r2SCAN+rVV10 gives the reaction Si-O + NH3 → Si-NH2 + H-O of one molecule with one Si-O bond in organosilicate glass (SiCOH) with two methyl groups to three Si (modelled as Si27C18O45H54) (at one 1.63 Å bond picked for a low product, with the attacked Si bonded to 3 O and 1 C, and the leaving O to 2 Si at an angle of 138° to the bond) (remark: the glass is a bond-switching model; rough, as the saddle's unstable mode wasn't resolved) a ZPE of the transition state minus that of the free gas and the empty glass of 0.07 eV.
PBE0-D3(BJ) predicts that the gas-phase reaction Ge(NEtMe)4 + HF → GeF(NEtMe)3 + HNEtMe (remark: not checked against measurements; the reactants first form a complex; the barrier from the reactants' complex may be much higher) has a single-step enthalpy barrier at 298 K from separated reactants of 1.3 kJ/mol and a single-step activation entropy from isolated reactants at T = 298 K, p = 1 bar of -143 J/(mol K).
HSE06 on r2SCAN geometries predicts that an O atom (bonded to 2 Ga and 1 Zn; to 1 In, 2 Ga and 1 Zn without the defect; 3.10 Å from the defect) at interstitial H (charge -1; as a hydroxyl; nearest metals Ga at 2.4 Å, Zn at 2.5 Å, In at 3.1 Å, Ga at 3.4 Å and Zn at 3.7 Å) in amorphous phase of In-Ga-Zn-O with 1:3:2 cation stoichiometry (remark: such values missed their lab check; a learned potential made the glass; it may ionize in a larger cell; metals trap two of the electrons, and in HSE06 such forms are almost never as stable as charge +1) has a ¹⁷O quadrupole coupling C_Q (eQV_zz/h) of -5.74 MHz.
RPBE on rescaled rev-vdW-DF2 geometries gives Sn substituting for one Si atom at a depth of 1.4 Å in Si-terminated NiSi2(111) (remark: the same calculation in rev-vdW-DF2 missed its lab check on pure metals; metastable, as the impurity lies lower away from the site) an energy change on replacing one silicon atom with tin (source: solid α-tin, sink: solid silicon) of 1.46 eV and a segregation energy E_seg with respect to the same type of site at a depth of 4.6 Å (negative if this site is favoured) of 0.19 eV.
HSE06 predicts that a complex of a carbon interstitial defect and a hydrogen interstitial defect in diamond cubic Si (net spin 0 μB at charge +1 and 1 μB at charge 0) (remark: such energies were too low in their lab check) has an Eem for electron capture at q = +1 (vertical, if radiative) of 0.47 eV, a vertical optical ionization energy, electron to the conduction band, initial charge state 0 of 0.75 eV, a vertical PL energy, valence band hole captured by the defect at q = 0 of 0.39 eV and a vertical hole photoionization energy of the defect in charge state +1 of 0.67 eV.
r2SCAN predicts that interstitial Al in Al3Ni (Pnma) (remark: this method missed its lab check on diffusion in compounds; its lowest form is Al on Ni's site plus Ni interstitial) has a migration energy Em (∥ c) of 0.75 eV, a c-axis diffusion activation energy Q, E_f + Em, stoichiometric composition at 300 °C of 2.78 eV and an activation energy for c-axis migration, measured from the lowest-lying metastable configuration on the path of 0.38 eV.
r2SCAN with a full core hole gives an O atom (neighbours Ga at 1.89 Å (which has 5 O), In at 2.07 Å (6 O), In at 2.28 Å (6 O), In at 2.52 Å (6 O)) in amorphous InGaZnO4 (defect-free, quenched sample 1, 1 eV broadening, energy scale calibrated to ZnO's measured peak) (remark: such values missed their lab check; a learned potential made the glass) an E_onset (O K-edge, σ = 0.25 Mb) of 531.78 eV, a centre of gravity of the oxygen K-edge X-ray absorption spectrum over 528–548 eV of 538.51 eV, an O K-edge XANES peak energy (peak 1 of 3) of 533.2 eV, an O K-edge absorption peak energy (2nd of 3 peaks) of 537.4 eV and a position of the 3rd of 3 oxygen K-edge X-ray absorption peaks of 540.4 eV.
PBEsol at r2SCAN's lattice gives a complex of a hydrogen interstitial defect and the oxygen self-interstitial in low quartz (SiO2) (charge 0, C1 symmetry, local vibrational mode: the highest of 2, mainly a stretch of O-H) a vibrational frequency in the harmonic approximation of 3342 cm^-1.
ωB97M-V with measured sublimation enthalpies and rev-vdW-DF2's formation energy of the solid gives the reaction NiCp2(g) + 1/2 Si2H6(g) → NiSi(s) + 2 CpH(g) + 1/2 H2(g) (remark: this method missed its lab check) an enthalpy of reaction at 298 K of -2.04 eV.
rev-vdW-DF2 gives the reaction Mo(CO)3* → Mo(CO)2* + CO* on Si-terminated Mo3Si(110) (remark: this method puts whole depositions too far uphill) a reaction energy with each species adsorbed separately of 0.25 eV.
PBEsol predicts that orthorhombic (oIII, Pca2_1) Hf0.5Zr0.5O2 with 3.12% of its oxygen sites left vacant without charge compensation ((111) film at -2% biaxial strain, one quasi-random Hf16Zr16O62 cell, single domain, axis 1 the long one and 3 along the polarization as counted from fluorite) (remark: not checked against measurements) has a substrate-clamped piezoelectric constant d33,f in the out-of-plane direction of -3.65 pm/V.
optB88-vdW on rev-vdW-DF2 geometries gives an ordered monolayer of the carboxylic acid C19H38O2 (R-COOH → RCOO* + ½ H2, R = octadecyl) on clean Ir(111) (remark: not checked against measurements; a thicker slab probably binds a little more strongly; a small difference, which magnifies errors) a ΔE_rxn per additional molecule for a coverage change from 3.93 to 4.49 nm⁻² (exothermic if negative) of -3.5 eV and a ΔE_rxn per additional molecule for a coverage change from 4.49 to 5.24 nm⁻² (exothermic if negative) of -1.4 eV.
rev-vdW-DF2 predicts that the reaction Ru(Me-amd)* + O* → Ru* + CH3NC(CH3)(O)NCH3* on Ru(10-15) (Me-amd: N,N'-dimethylacetamidinate) (remark: the saddle has no imaginary mode on a rigid slab; the saddle is only one stage's, and another may be higher; the barrier may be too low, as DFT didn't follow the whole path; DFT didn't follow the whole path) has a Ru-N bond length in the transition state (breaking bond) of 3.05 Å, a length of the forming C-O bond in the transition state of 1.41 Å, a q_Bader(ads) at the TS of -0.96 e and a ZPE correction to Ea,fwd of -0.04 eV.
r2SCAN-D4/SMD//B3LYP-D4 predicts that the solution-phase reaction H2O + Si(GeH3)(OSiH3)3 → Si(OH)(OSiH3)3 + GeH4 (solvent: water) (undissociated molecules at 1 mol/L in pure water, no explicit solvent) (remark: checked against only a few measurements) has a ΔrG(25 °C) of -109.7 kJ/mol.
HSE06-D3(BJ)//r2SCAN+rVV10 gives tris(tert-butoxy)(hydroxy)silane adsorbed on amorphous Si3N4 surface with 4.3 NH2 nm⁻² and 4.3 NH nm⁻² (1.16 nm² cell) (remark: not checked against measurements; crowded by its periodic images; one patch of a glass that a learned potential made; the slab has a lower form) a molecular adsorption energy (negative if bound) of -1.58 eV.
ωB97X-D3(BJ) predicts that the gas-phase reaction MoO2Br2 + cyclo[OSiH2OSiH2OSiH2OSiH2] → MoO2(OSiH2OSiH2OSiH2OSiH2Br)Br (second reactant: a molecular model of a siloxane ring of four Si; surface modeled: silica) has an entropy of activation at 298 K with respect to the free reactants (singlet channel, 1 bar standard state) of -209.6 J/(mol K) and a change in zero-point energy on going from the free reactants to the singlet transition state of 4.5 kJ/mol.
r2SCAN predicts that an In atom (bonded to 5 O; 3.86 Å from the defect) at interstitial H (charge +1; as a hydroxyl; nearest metals In at 2.6 Å, In at 2.7 Å, Ga at 2.9 Å, In at 3.0 Å and Ga at 3.1 Å) in amorphous phase of In-Ga-Zn-O with 3:1:2 cation stoichiometry (remark: such values missed their lab check, which had only other elements; a learned potential made the glass) has a ¹¹⁵In quadrupolar coupling constant C_Q of -138 MHz and a quadrupolar asymmetry of 0.28.
r2SCAN predicts that an In atom (with a share of the trapped electrons; neighbours O at 2.11, 2.21, 2.30 and 2.38 Å; nearest metal Zn at 2.86 Å; 1.42 Å from the defect) at an O vacancy holding one H (charge -1; as H on metal; the missing O was bonded to 1 In and 3 Zn; nearest metals In at 1.4 Å, Zn at 1.8 Å, Zn at 2.1 Å, Zn at 2.7 Å and Zn at 3.3 Å) in amorphous In-Zn oxide (In:Zn = 1:3) (remark: not checked against measurements; a learned potential made the glass; it may ionize in a larger cell; metals trap two of the electrons, and in HSE06 such forms are almost never as stable as charge +1; without the cell's charged background, about 0.2 eV higher per unit of positive charge; with the core hole its sign may differ) has an In 1s XPS binding energy shift (initial-state approximation) referenced to the mean of all In sites in the defect-free film of 0.09 eV and an initial-state contribution to the In 1s binding energy shift, referenced to the same atom with no defect present of 0.10 eV.
rev-vdW-DF2 gives Al(N(CH3)2)3 adsorbed on Al/Co-terminated CoAl(110) a change in zero-point energy upon adsorption of 0 eV, a Bader charge on the adsorbate (net) of -0.27 e, a ΔΦ (after minus before adsorption) at one adsorbate per 1.6 nm² of -0.68 eV and a highest harmonic wavenumber of the adsorbate of 2998 cm^-1.
ωB97M-V//ωB97X-D3(BJ) gives the gas-phase dissociative electron attachment e⁻ + CuCl(NMe3) → Cu(NMe3)⁻ (as loosely held pieces) + Cl (remark: not checked against measurements) a thermochemical onset at 0 K of 4.37 eV.
ωB97M-V/SMD//B3LYP-D4 with 12 explicit outer waters predicts that the aqueous half-reaction [Ru(NH3)(H2O)5]³⁺ + e⁻ ⇌ [Ru(NH3)(H2O)5]²⁺ (remark: the method's mean absolute error on like measurements is 0.19 V) has a standard potential E° vs. SHE of 0.23 V.
transition-state theory on r2SCAN+rVV10 gives dichlorobis(cyclopentadienyl)hafnium adsorbed on bare TiN(100) slab (1.16 nm² cell, gas at 10 Pa) (remark: not checked against measurements) a log10 of the fractional coverage of physisorbed or chemisorbed intact molecules in equilibrium with the gas at 250 °C, not counting reactions of -1.3.
optB88-vdW//r2SCAN+rVV10 gives an inhibitor layer of 1-octanethiol (bound by OctSH + OH* → C8H17S* + H2O) on amorphous Al2O3 with 7.2 OH/nm² (1.11 nm² cell) (remark: r2SCAN+rVV10 missed its lab check on layers' densities and losses; one patch of a glass that a learned potential made; the full layer is unfavourable at 200 °C and 100 Pa; the slab has a lower form) a saturation coverage θ_sat (filled until no sites remain or further molecules gain over 0.7 eV less than the first) of 5.4 molecules per nm².
rev-vdW-DF2 predicts that SiH3SiH2(ads) on W(110) (remark: an adsorbate has partly split) has a d(Si_ads–W_surf), shortest of 2.50 Å, a d(H_ads–W_surf), shortest of 1.82 Å, a longest intra-adsorbate Si-H bond length of 1.79 Å and a d_Si–Si of the adsorbed species of 2.87 Å.